{"compound": "bare alpha-Al2O3 (0001)", "system": "surface Al atom (bonded to 3 O, and to O of the adsorbate; 0.5 Å above the adsorbate-free surface's top heavy atom) beside intact adsorbed CO2, adsorbate coverage of 0.73 per nm²", "method": "PBEsol ΔSCF on r²SCAN+rVV10 geometries", "remark": "its calibration, in a metal, may not carry over", "Al 2p3/2 core-electron binding energy (CEBE) from the adsorbate-free substrate's vacuum level on a scale anchored to one measured line [eV]": 79.48}